First-principles data

formula & system & functional & remark & E$_{seg}$^FS, substitutional solute from bulk MoSi$_{2}$ to the MoSi$_{2}$ fracture surface (negative = bound) [eV] \\
\hline
carbon substituted on an Si site at the coincidence interface of tetragonal MoSi$_{2}$(110) with O-terminated low (α) quartz SiO$_{2}$(0001) & Γ = 1/1.59 atoms/nm², 9:7 interface supercell, twisted by 19°, SiO$_{2}$ lattice strained 4.4% and 4% & r2SCAN meta-GGA & not checked against measurements; an idealized interface, with no sites tried inside the SiO2; the partner has distorted; the conductor would break within itself first; the fracture surfaces are metastable; the bare oxygen-rich face may have a lower form & -3.78 \\